DFT results

When BeZn$_3$Se$_4$ (#215) is calculated with WC (remark: doubtful: it includes the strain energy of another functional's geometry), the mixing energy relative to ZnSe and BeSe in the F$\bar{4}$3m structure is 15.36 meV per atom.